Cu3ZnF7 (space group R3m, rhombohedral) was studied in r²SCAN+U, where its resistivity times mean free path along worst axis equals 314 ×10⁻¹⁶ Ω m² and its spin polarisation of current equals -100 %.
Within DFT (r2SCAN), Ti6VSb (space group Amm2, orthorhombic) is found to have an electrons per atom (filled shells, Sb 5p) of 3.8 and a band centre from the Fermi level (filled shells, Sb 5p) of -4.18 eV.
Within r²SCAN+rVV10, Ba2SrInO (space group P4/mmm) is found to have a shear modulus of 22.3 GPa, a Young's modulus of 56.0 GPa, a Poisson ratio of 0.26, a density of 5.26 g/cm³, a hydrostatic bulk modulus of 38.3 GPa and a universal anisotropy index of 0.10.
C24H20BrNO3 (space group P1) was studied in r²SCAN+rVV10, where its quadrupole coupling size (Br) equals 544 MHz and its highest NQR line (Br) equals 273 MHz.